First-principles data

r2SCAN with HSE06 band edges predicts that an O vacancy in triclinic ordered Hf₀.₈₇₅Ti₀.₁₂₅O₂ in P1, no. 1 (at (0.36, 0.12, 0.3), Wyckoff 1a) (remark: further charges may be stable) has a zero-phonon line for hole capture in charge state +1 of 3.51 eV, a structural relaxation energy after a defect of charge +1 captures a hole of 1.14 eV, an average vibrational quantum for hole capture by a center of charge +1 of 55 meV, a lower bound on the HR factor for hole capture at charge +1 of 20.6, a classical energy barrier for hole capture by multiphonon emission at charge +1 of 1.23 eV and an emission maximum assuming radiative hole capture by a center of charge +1 of 2.37 eV.

r2SCAN with HSE06 band edges predicts that a Pm dopant on a Li site in orthorhombic LiNb₃O₈ (lithium niobium oxide) in Cmcm, no. 63 (remark: further charges may be stable) has an unpaired electron count excluding 4f shells at charge +2 of 0.00 and an unpaired electron count excluding 4f shells at charge +1 of 1.

r2SCAN gives the (100) monoclinic intermetallic Ba₂PtZn₂ surface in C2/m, no. 12 (Ba termination above Zn) a work function of 2.36 eV.

r2SCAN with HSE06 band edges gives a Se vacancy in trigonal La₂O₂Se in P3̄m1, no. 164 an emission FWHM at room temperature for hole capture in charge state +1 of 0.42 eV.